Q: What does r²SCAN+U give for manganese(III) oxide (Mn2O3) (R-3, No. 148)?
A: The C11 is 313 GPa, the C12 is 134 GPa, the C13 is 113 GPa, the C33 is 254 GPa, the C44 is 55.0 GPa and the C14 is 9.2 GPa.